crystal & symmetry & case & theory & result \\
\hline
36H-SiC & P3m1 & uniaxial ε_[0001] = +4.5%, ε$_⊥$ = 0 & PET-OMAD-S (machine-learned potential) & energy relative to the unstrained cell 31.74 meV/atom; uniaxial stress, positive in tension 21.02 GPa \\
γ′-Co$_4$N & - & (001) in-plane biaxial strain of +1.5% & GGA-PBEsol & density 8.135 g/cm³; mean distance to the nearest neighbour 2.000 Å; shortest distance from Co to its first shell of neighbours 1.824 Å; longest distance from Co to its first shell of neighbours 2.643 Å; strain normal to the (001) plane -0.914 % \\